Computed values

Na2FeH4 (Fmmm), spins 120° spiral by DFT (LDA) -> density of states within about 0.4 eV of the Fermi level 0.611 states/eV per atom, largest spin moment on one atom 0.001 μB, energy relative to the parallel start 43.91 meV per Fe atom
PbZn3SeTe3 (Amm2), constrained to the HgZn3SeTe3 lattice by DFT-PBEsol -> density of states within about 0.2 eV of the Fermi level 0.243 states/eV per atom
LaY3Si4 (Pm), Amm2 configuration, 39% heteroatomic pairs by PET-OMAD-S (machine-learned potential) -> volume 22.0 Å³/atom
Pb2HgSeTe2 (I4/mmm) by GAM -> calculated band gap 0.00 eV